[DFT-r2SCAN] tetragonal zinc indium sulfide Zn5In2S8 in #119, Cd_Zn center (site 2 of 2), 1 in every 10 substituted: a = 7.740 Å, lattice parameter c = 11.01 Å, average distance from the dopant site to its 4 nearest neighbors = 2.517 Å, ΔV_atom/V_atom = 1.735 %